rev-vdW-DF2 predicts that Al(CH3CH(CH2)CH3)(CH3O) on an Al-terminated D0₂₃-ZrAl3(110) slab has a closest Al(ads)–Zr(surf) contact of 2.82 Å, a shortest adsorbate-surface Al-Al bond length of 2.85 Å, a closest O(ads)–Al(surf) contact of 1.89 Å, an intra-adsorbate Al–C bond length of 1.99 Å, a d_max(C-C) within the adsorbate of 1.54 Å and an intra-adsorbate Al–O bond length of 1.87 Å.